Simulation summary

Within HSE, Nb substituting for Ca in CaF2 (Fm-3m) (1 in 8) is found to have a substitution energy of 6.86 eV.
Substitutional Sn on the Al site (site 2 of 5) in Al5In2As7 (Cm, #8) (1 of 15 replaced) was studied in vdW-DF-cx (remark: doubtful: it includes the strain energy of another functional's geometry), where its substitution energy equals 1.52 eV.
Within r2SCAN+rVV10+SOC, Ba substituting for La in LaRuPdSi2 (I-4m2) (1 in 9) (remark: doubtful: it includes the strain energy of another functional's geometry) is found to have a substitution energy of 1.66 eV.
Within BEEF-vdW, Te substituting for S (site 1 of 6) in BiAs3S6 (P21/m) (1 in 24) (remark: doubtful: it includes the strain energy of another functional's geometry) is found to have a substitution energy of 0.11 eV.
Substitutional Zn on the In site in Pb3InZr5 (P63/mcm, #193) (1 of 4 replaced) was studied in r2SCAN+rVV10 (remark: doubtful: it includes the strain energy of another functional's geometry), where its substitution energy equals -0.21 eV.
Within rVV10, substitutional As on the Se site (site 3 of 7) in Sn3TiSSe7 (Pm, #6) (1 of 14 replaced) (remark: doubtful: it relaxed to a cell whose proportions differ from the given one's by over 8%) is found to have a substitution energy of 1.15 eV.
Within HSE, substitutional vanadium on the Al site in chalcopyrite AlAgS2 (1 of 8 replaced) (remark: doubtful: it includes the strain energy of another functional's geometry) is found to have a substitution energy of 0.25 eV.
Substitutional As on the O site (site 5 of 6) in TiHf3Sr4O12 (P-1, #2) (1 of 24 replaced) was studied in r²SCAN (remark: doubtful: it includes the strain energy of another functional's geometry), where its substitution energy equals 8.72 eV.
Within PET-OMat-S (machine-learned potential), Cu substituting for Au in Ca3Pd8Au (R3m) (1 in 4) is found to have a substitution energy of 0.73 eV.
Substitutional S on the Cl site (site 2 of 2) in Fr2AsCl5 (I4mm, #107) (1 of 20 replaced) was studied in GGA-PBEsol, where its substitution energy equals 2.42 eV.
Si substituting for P in InAl4PAs4 (Cm) (1 in 5) was studied in PET-OMat-S (machine-learned potential), where its substitution energy equals 1.75 eV.
Substitutional Al on the Ga site in SnGaRu2Sc4 (R-3m, #166) (1 of 4 replaced) was studied in PET-MAD-S 1.6 (machine-learned potential), where its substitution energy equals 0.32 eV.